Computed values

At the HSE06 level, Pd$_2$YSi in Pnma, No. 62 shows a theoretical band gap of 0.0 eV.
According to HSE06, the (100) surface of Ti2Zn5Si in Pbam (5.5 Å film) (remark: doubtful: it includes the strain energy of another functional's geometry) has a surface energy of 1.9 J/m².